cuprite Cu<sub>2</sub>O by HSE06 -> m<sub>e</sub>* 0.84 m₀; vs experimental value: electron mass 0.99 m_e
AcBiK<sub>2</sub>S<sub>4</sub> [P2/m, no. 10], constrained to the K<sub>2</sub>AcBiSe<sub>4</sub> lattice by r²SCAN-L -> m<sub>e</sub>* 0.40 m₀
Au<sub>3</sub>NaTe<sub>4</sub>Zr [P-42m, no. 111], under biaxial strain of -1.2% in the (100) plane by LDA -> m<sub>e</sub>* 0.27 m₀
SnPtS4 [P-4m2] by r²SCAN -> m<sub>e</sub>* 0.59 m₀
LaO<sub>6</sub>Sr<sub>2</sub>Ta [R-3, no. 148] by mBJ (remark: doubtful) -> m<sub>e</sub>* 1.83 m₀
CaO<sub>6</sub>SeZr [P312, no. 149], under biaxial strain of -0.8% in the (11-20) plane by PBEsol -> m<sub>e</sub>* 0.54 m₀
CaO<sub>8</sub>S<sub>2</sub>Sr [R-3, no. 148], +0.8% uniaxial deformation along [0001] by MVS -> m<sub>e</sub>* 0.50 m₀
C18H10Cl2O2S2 [P-1], -2.4% uniaxial strain along [100] by rVV10 (remark: doubtful) -> m<sub>e</sub>* 6.43 m₀
Ag<sub>3</sub>InO<sub>8</sub>P<sub>2</sub> [C2/m, no. 12] by r²SCAN -> m<sub>e</sub>* 0.46 m₀
Al<sub>4</sub>CCl<sub>6</sub>O [R3m, no. 160] by rVV10 -> m<sub>e</sub>* 1.58 m₀
Br<sub>5</sub>ClCs<sub>2</sub>Zr [I4mm, no. 107] by r²SCAN (remark: doubtful) -> m<sub>e</sub>* 1.75 m₀
C<sub>10</sub>H<sub>6</sub>Se<sub>2</sub> [P-1, no. 2], under an applied pressure of 1 GPa by r²SCAN+D3(BJ) -> m<sub>e</sub>* 1.23 m₀
C<sub>4</sub>H<sub>5</sub>BrClN<sub>3</sub> [P-1, no. 2] by r²SCAN+D3(BJ) (remark: doubtful) -> m<sub>e</sub>* 3.90 m₀
MgHg3SeTe3 [P3m1] by AK13 (remark: doubtful: the gap is so narrow that the bands may be inverted) -> m<sub>e</sub>* 0.06 m₀
Sr2LuBiO6 [C2/m] by WC (remark: doubtful) -> m<sub>e</sub>* 0.47 m₀
HfO<sub>8</sub>Zr<sub>3</sub> [P1, no. 1], under biaxial strain of -0.75% in the (001) plane by PBEsol (remark: doubtful) -> m<sub>e</sub>* 1.78 m₀